Simulation summary

ordered Hf₀.₅Ti₀.₅Br₃ (#162), +4.5% isotropic strain within the (11-20) plane
functional: r2SCAN+D3(BJ)
lattice constant a: 6.874 Å
lattice constant c: 6.353 Å
density: 4.648 g/cm³
mean distance to the nearest neighbour: 2.620 Å
shortest distance from Ti to its first shell of neighbours: 2.637 Å
longest distance from Ti to its first shell of neighbours: 2.666 Å

CsAsCl₆ (#216)
functional: GGA-PBEsol
shear modulus (Hill average): 2.05 GPa
Young's modulus (Hill average): 5.45 GPa
elastic constant C11: 6.91 GPa
elastic constant C12: 4.62 GPa
elastic constant C44: 3.01 GPa

RbCuMnTe₂ (#119), +1.2% [001] uniaxial strain
functional: r²SCAN
net moment: 1.0 μB per atom

Fe₅Co₆Ga (#65), [001]–[010] shear strain: +2.25%
functional: HSEsol
net moment: 2.1 μB per atom